DFT results

compound & symmetry & system & method & remark & result \\
\hline
Ti2RuCu2 & I4/mmm & (105) surface & DFT-r2SCAN & - & surface energy γ 2.2 J/m² \\
WSi2O7 & P4_22_12 & - & DFT-r2SCAN & - & formation enthalpy -2.7 eV/atom \\
Sc5Te4Se4 & P-1 & - & r²SCAN+rVV10 & - & net magnetic moment μ 0.0 Bohr magnetons per atom \\
BeCN2 & Cmc2_1 & - & DFT-r2SCAN & - & formation enthalpy -0.6 eV/atom \\
zirconium aluminum germanide ZrAlGe & P4/nmm & - & a learned potential, on a structure that the potential relaxed and DFT didn't & - & MLIP-relaxed volume (no DFT relaxation) 17.89 Å³ per atom; MLIP formation energy (MLIP-relaxed structure, no DFT relaxation) -0.559 eV/atom; ML-potential decomposition energy (negative if stable, structure relaxed by the potential and not by DFT) 81 meV/atom \\
Sr5TaSbN4 & P4/nmm & - & r²SCAN+rVV10 & - & ρ 5.21 g/cc; energy above the convex hull of competing phases 295 meV/atom; E_coh 4.62 eV/atom \\
cesium niobium oxide Cs5Nb12O32 & P2/m & - & DFT-r2SCAN & - & net magnetic moment μ 0.0 Bohr magnetons per atom \\
Rb3AsSe3 & P2_13 & - & DFT-HSE06 & - & theoretical E_gap 3.0 eV \\
AcCu3 intermetallic & Pnma & - & r²SCAN+rVV10 & - & cell volume per atom 18 Å³ per atom \\
CoMn2Ti3(PO4)6 & R3 & - & r²SCAN+U & - & formation enthalpy -2.6 eV/atom \\
RePtAg intermetallic & P4/nmm & non-spin-polarized & DFT-r2SCAN & - & ρ 17.38 g/cc; E_coh 5.43 eV/atom; density of states at the Fermi level 0.582 per eV per atom \\
sodium nickel silicide NaNi2Si2 & I4/mmm & - & DFT-r2SCAN & - & shear modulus 38.6 GPa; Young's modulus of elasticity 103 GPa \\
InAlP2 & Pmn21 & - & DFT-HSE06 & - & formation enthalpy -0.5 eV/atom \\
Ni2Ga3 & P-3m1 & interstitial H & DFT-r2SCAN & in a cell of 15 atoms & binding energy (BE) of one additional H atom -0.76 eV; volume occupied by a single inserted H atom 3.0 Å^3 \\
Sr3Cl2F4 & I4/mmm & - & DFT-HSE06 & - & theoretical E_gap 7.5 eV \\
In4SeS3 & Pmn2_1 & - & evGW0 from r²SCAN & - & minimum direct band gap (evGW0) 2.31 eV \\
W8O23(O2) & P1 & - & DFT-HSE06 & - & theoretical min. direct gap 2.52 eV \\
nickel aluminum silicide Ni3Al2Si2 & R-3m & (01-15) face, non-spin-polarized & DFT-r2SCAN & - & work function Φ 4.6 eV \\
Zr5TlC4Sb & P-6m2 & - & DFT-r2SCAN & - & net magnetic moment μ 0.0 Bohr magnetons per atom \\
Ba2O(N3)F & C2/c & - & r²SCAN+rVV10 & - & incompressibility 40 GPa \\
potassium scandium selenide KScSe2 & P6_3/mmc & - & DFT-HSE06 & - & formation enthalpy -1.8 eV/atom \\
ScH2I & P2_1/m & - & DFT-r2SCAN & - & ρ 3.66 g/cc; E_coh 3.27 eV/atom \\
Be7H4Te5 & P1 & - & r²SCANh & - & net magnetic moment μ 0.0 Bohr magnetons per atom \\
Ba2EuZn2 intermetallic & I4/mmm & - & DFT-r2SCAN & - & maximum local magnetic moment 6.91 μ_B; magnetisation μ_0M 0.00 T; magnitude of the spin polarization at the Fermi level 0.00 %; ferromagnetic stabilization energy relative to the lowest competing magnetic order -63 meV per magnetic atom \\
IrCu2Zn intermetallic & R3m & (10-17) face & DFT-r2SCAN & - & surface energy γ 1.7 J/m² \\
hafnium ruthenium silicide HfRu8Si7 & Pm-3m & - & DFT-r2SCAN & - & ρ 9.52 g/cc; energy above the convex hull of competing phases 33 meV/atom; E_coh 6.26 eV/atom; density of states at the Fermi level 0.16 per eV per atom \\
Bi4Si3O12 & I-43d & - & a calculation of effective masses (r²SCAN on HSE06's structure, without spin-orbit coupling) & - & splitting between the spin-up and spin-down conduction band minima 0.00 eV; splitting between the lowest and next conduction bands at the conduction band minimum 0.18 eV; smallest energy separation to the next band among states near the valence band maximum 0.00 eV; m_h* along the lightest direction 1.87 m_0; m_h* along the heaviest direction 1.87 m_0; magnitude of the exchange splitting of the valence band edge 0.00 eV \\
LiNbTeO6 & R3 & - & DFT-r2SCAN & - & shear modulus 104 GPa; Young's modulus of elasticity 242 GPa \\
tungsten oxide W2O7 & R3 & - & DFT-HSE06 & - & theoretical E_gap 3.7 eV \\
Zn3BeAlAsS4 & P1 & - & DFT-r2SCAN & - & theoretical E_gap 2.9 eV \\
KGdZn6Ni12O32 & Cm & - & r²SCAN+U & - & formation enthalpy -1.1 eV/atom \\
Y5Ge4Se14 & P1 & - & r²SCAN+rVV10 & - & net magnetic moment μ 0.0 Bohr magnetons per atom \\